Calculated properties

cleavage of free ZrCl3(NH2)⁺ into ZrCl3 and NH2 with the charge remaining on ZrCl3
functional: ωB97M-V//ωB97X-D3(BJ)
remark: not checked against measurements
fragmentation energy at 0 K: 2.35 eV